Calculated properties

Formula	Symmetry	System	Theory	Result
InSiS₃	R3̄	temperature: 300	r2SCAN+rVV10	lattice thermal conductivity κ_L in the c direction at room temperature from the phonon BTE with the r2SCAN functional 2.24 W/m·K
AgCd2AlTe4	I-42m	-	PBEsol, with the gap widened to HSE06's	high-frequency dielectric constant with the band gap corrected to the HSE06 value 7.2; static permittivity ε_s (HSE06-corrected band gap) 10.0